bare Cu(111) surface versus a methylated amorphous SiO₂ surface used to model SiOCH, with 2.8 Si-CH₃ and 1.4 OH per nm², initial uptake of RuO4 after the inhibitor benzotriazole (100 Pa; a layer with a one-molecule gap in each cell wherever it stays), precursor partial pressure 10 Pa; transition-state theory on r2SCAN+rVV10 (no better than guessing on published processes) (remark: this method missed its lab check on sticking probabilities; first steps on ideal surfaces, not a film's selectivity; one patch of a glass that a learned potential made; the slab may have a lower form; this approach missed its lab check on selectivity; uptake on Cu(111) is rough; uptake on SiOCH may be too low); log10 of the relative uptake rate on Cu(111) versus SiOCH at 150 °C 13.2; log10 of the relative uptake rate on Cu(111) versus SiOCH at 250 °C 11.3; log10 of the relative uptake rate on Cu(111) versus SiOCH at 350 °C 9.8